1. fluorinated monoclinic HfO2(-111), with 18.3 F per nm², ligand transfer F* + BCl3 → Cl* + BFCl2, which hands Cl to a top Hf atom (originally bonded to 5 F and 3 O; already with 1 Cl in place of as many F), 1.31 nm² cell: RPBE//r2SCAN+rVV10 (remark: not checked against measurements; a surface atom is also pulled from its site; the starting surface has a lower form; the surface is metastable, as it has a lower form) net reaction energy including product desorption, relative to the separated reactants -1.08 eV, reaction energy with products still adsorbed, relative to the separated reactants -0.18 eV, desorption energy of the gaseous reaction product -0.90 eV
2. amorphous SiO2 with 4.1 OH/nm², reaction O-H* + HfCp2Cl2 → O-Hf(C5H5)2Cl* + HCl (HfCp2Cl2 = dichlorobis(cyclopentadienyl)hafnium), 1.45 nm² surface unit cell: ωB97M-V//r2SCAN+rVV10 (remark: not checked against measurements; one patch of a glass that a learned potential made; the slab has a lower form) final-state energy with products adsorbed, relative to reactants at infinite separation -0.53 eV, energy of the separated products relative to the separated reactants -0.26 eV, reaction energy for desorption of the gaseous product 0.26 eV